{"formula": "ordered Ta0.5Nb1.5Au", "sg": "Amm2, #38", "xc": "r2SCAN+D3(BJ)-ATM+SOC", "average DOS within approximately ±0.2 eV of the Fermi level [states/eV per atom]": 0.591}
{"formula": "NbW3", "sg": "Immm, #71", "case": "at 8 GPa", "xc": "r2SCAN+SOC", "average DOS within approximately ±0.2 eV of the Fermi level [states/eV per atom]": 0.362, "Fermi velocity averaged over the Fermi surface [10⁵ m/s]": 7.787}
{"formula": "HfVCSi", "sg": "Pmn21, #31", "case": "on the lattice of HfTiCSi", "xc": "GGA-PBEsol", "average DOS within approximately ±0.2 eV of the Fermi level [states/eV per atom]": 0.642}
{"formula": "MgScZn4", "sg": "Pmmm, #47", "xc": "HSE06 hybrid DFT", "average DOS within approximately ±0.2 eV of the Fermi level [states/eV per atom]": 0.324, "Voigt–Reuss–Hill shear modulus [GPa]": 44.47, "E_Hill [GPa]": 109.5, "Poisson's ratio ν_H in the Hill approximation": 0.231, "v_L (polycrystal) [km s⁻¹]": 4.918, "shear sound speed (polycrystalline) [km s⁻¹]": 2.910}
{"formula": "VRh3", "sg": "Pm-3m, #221", "xc": "DFT-LDA", "average DOS within approximately ±0.2 eV of the Fermi level [states/eV per atom]": 0.585, "Fermi velocity averaged over the Fermi surface [10⁵ m/s]": 4.945}
{"formula": "Nb2S5", "sg": "C2/m", "xc": "DFT-LDA", "average DOS within approximately ±0.2 eV of the Fermi level [states/eV per atom]": 0.093}
{"formula": "Ta4NbW", "sg": "C2/m, #12", "case": "+1.6% biaxial strain in the (010) plane, other dimensions held", "xc": "r2SCAN+D3(BJ)", "average DOS within approximately ±0.2 eV of the Fermi level [states/eV per atom]": 1.125, "strain energy [meV atom⁻¹]": 12.88, "average in-plane stress (tensile positive) [GPa]": 7.172}
{"formula": "AgPdAu6", "sg": "I4/mmm, #139", "xc": "HSEsol", "remark": "doubtful", "average DOS within approximately ±0.2 eV of the Fermi level [states/eV per atom]": 0.283}
{"formula": "Ti2Co3Al", "sg": "Cmmm", "xc": "r2SCAN meta-GGA", "average DOS within approximately ±0.2 eV of the Fermi level [states/eV per atom]": 0.321, "spin polarisation in the vicinity of the Fermi level [%]": 93.02, "maximum site-projected spin moment [μ_B]": 1.158}
{"formula": "Zr2PdCu3In2", "sg": "P-4m2, #115", "xc": "LAK", "average DOS within approximately ±0.2 eV of the Fermi level [states/eV per atom]": 0.233}
{"formula": "RhCu2", "sg": "P-62m, #189", "xc": "DFT-LDA", "average DOS within approximately ±0.2 eV of the Fermi level [states/eV per atom]": 0.995, "maximum site-projected spin moment [μ_B]": 0.000}
{"formula": "Zr2GaSb3", "sg": "P-4m2, #115", "xc": "GGA-PBEsol", "average DOS within approximately ±0.2 eV of the Fermi level [states/eV per atom]": 0.361, "Voigt–Reuss–Hill shear modulus [GPa]": 71.09, "E_Hill [GPa]": 172.9, "C11 [GPa]": 178.6, "C12 [GPa]": 65.77, "C13 [GPa]": 56.91}
{"formula": "Y4CNS2", "sg": "P2/m", "xc": "rev-vdW-DF2", "average DOS within approximately ±0.2 eV of the Fermi level [states/eV per atom]": 0.214}
{"formula": "D019 WIr3", "xc": "AM05", "remark": "doubtful", "average DOS within approximately ±0.2 eV of the Fermi level [states/eV per atom]": 0.504}
{"formula": "Zr2GaN", "sg": "P63/mmc, #194", "case": "on the lattice of Ti2GaN", "xc": "SCAN+rVV10", "average DOS within approximately ±0.2 eV of the Fermi level [states/eV per atom]": 0.252}
{"formula": "AlB3P2As2", "sg": "P3m1", "case": "-2% biaxial strain in the (0001) plane", "xc": "HSEsol", "average DOS within approximately ±0.2 eV of the Fermi level [states/eV per atom]": 0.172, "strain energy [meV atom⁻¹]": 9.219, "average in-plane stress (tensile positive) [GPa]": -5.025}
{"formula": "ZnSnSb2", "sg": "R3m, #160", "xc": "r2SCAN meta-GGA", "average DOS within approximately ±0.2 eV of the Fermi level [states/eV per atom]": 0.091}
{"formula": "NiAs-type SnCu", "sg": "P63/mmc, #194", "case": "+3% shear strain between [0001] and [11-20]", "xc": "GGA-PBEsol", "average DOS within approximately ±0.2 eV of the Fermi level [states/eV per atom]": 0.331, "Fermi velocity averaged over the Fermi surface [10⁵ m/s]": 11.43, "strain energy [meV atom⁻¹]": 2.748, "stress in shear [GPa]": 1.640}
{"formula": "Ca2Pd4SiGeAs2", "sg": "Amm2, #38", "xc": "vdW-DF-cx", "average DOS within approximately ±0.2 eV of the Fermi level [states/eV per atom]": 0.440}
{"formula": "YGaH6", "sg": "R-3m, #166", "case": "+2% biaxial strain in the (0001) plane, other dimensions held", "xc": "DFT-LDA", "average DOS within approximately ±0.2 eV of the Fermi level [states/eV per atom]": 0.100}
{"formula": "Ba3SrZn2Bi2Sb2", "sg": "Pm, #6", "xc": "rev-vdW-DF2", "average DOS within approximately ±0.2 eV of the Fermi level [states/eV per atom]": 0.123}
{"formula": "W2MnRu", "sg": "Fm-3m, #225", "xc": "WC", "average DOS within approximately ±0.2 eV of the Fermi level [states/eV per atom]": 1.392, "spin polarisation in the vicinity of the Fermi level [%]": 39.85, "maximum site-projected spin moment [μ_B]": 1.438}
{"formula": "As4Te3", "sg": "R-3m, #166", "xc": "GGA-PBEsol", "average DOS within approximately ±0.2 eV of the Fermi level [states/eV per atom]": 0.090}
{"formula": "TaAu3", "sg": "P-6m2, #187", "xc": "PBEsol+SOC", "average DOS within approximately ±0.2 eV of the Fermi level [states/eV per atom]": 0.457, "Fermi velocity averaged over the Fermi surface [10⁵ m/s]": 5.839, "relative energy vs. the P4/mmm polymorph [meV atom⁻¹]": 64.79}